Calculated properties

MGGAC gives Nb2W5 in R-3m a computed band-gap energy of 0.0 eV. HSE06 hybrid DFT gives Ge2SbSe3 in P2_1/m a computed band-gap energy of 0.0 eV. HSE06 hybrid DFT predicts that Co2Pt4CuAl in Cm has a computed band-gap energy of 0.0 eV. In experiments on bulk AuAl (monoclinic B31, P21/m), the band gap is 0 eV (metallic, no gap). HSE06 hybrid DFT predicts that the (001) surface of AuAl in P4/nmm (10.5 Å film) has a computed band-gap energy of 0.0 eV. HSE06 hybrid DFT predicts that the (110) surface of HfTiNbPd in P4mm (9.2 Å slab) has a computed band-gap energy of 0.0 eV. r²SCAN50 predicts that In3GaAl4SbAs7 in Pm has a computed band-gap energy of 3.0 eV. HSE06 hybrid DFT gives the (010) surface of PbBrI in Pnma (11.2 Å slab) a computed band-gap energy of 3.4 eV. HSE06 hybrid DFT predicts that the (010) surface of Ba2SrWO6 in C2/m (12.0 Å slab) has a computed band-gap energy of 3.9 eV. HSE06 hybrid DFT predicts that the (10-11) surface of BaMg2Ag2Ga2 in R-3m (7.8 Å slab) has a computed band-gap energy of 0.0 eV. PBEsol+DMFT predicts that Zr3RuFe2 in P4/mmm has a computed band-gap energy of 0.0 eV. r2SCAN meta-GGA predicts that Ba2V2Ni2AsP3 in C2 has a computed band-gap energy of 0.0 eV. PBEsol+DMFT gives Sc2Ru6B in Fm-3m a computed band-gap energy of 0.0 eV. LMBJ predicts that Sr2Ca2SO3 in Imm2 has a computed band-gap energy of 4.1 eV. Experiment gives bulk InP (F-43m) a band gap of 1.29 eV (298 K). HSE12s gives the (110) surface of indium(III) phosphide (10.4 Å slab) a computed band-gap energy of 1.7 eV. HSE03 predicts that TaPd9In2 in I4/mmm has a computed band-gap energy of 0.0 eV. DFT-LDA gives Cs4STe in R-3m a computed band-gap energy of 1.5 eV. M06 predicts that Ba4SiGeTe8 in Pm has a computed band-gap energy of 2.1 eV. HSE06 hybrid DFT gives a (110) film of SrFeN2 (about 9 Å thick (on the ordered crystal's own axes), with P for the outermost N) a computed band-gap energy of 0.0 eV. HSE12s predicts that Be2SnGeP4 in I-4 has a computed band-gap energy of 1.6 eV. HSE06 hybrid DFT gives TiVMo2N4 in P2/m a computed band-gap energy of 0.0 eV. r²SCAN+SOC gives the (101) surface of La3W2N6 in I4/mmm (11.7 Å slab) a computed band-gap energy of 0.0 eV. DFT (PBEsol) predicts that Ti4TaRu5 in P4/mmm has a computed band-gap energy of 0.0 eV. HSE06 hybrid DFT predicts that the (100) surface of Y2Au2Pb in P42/mnm (4.0 Å film) has a computed band-gap energy of 0.0 eV. HSE06 hybrid DFT predicts that the (11-20) surface of Pt2NiSi4 in R-3m (7.5 Å slab) has a computed band-gap energy of 0.0 eV.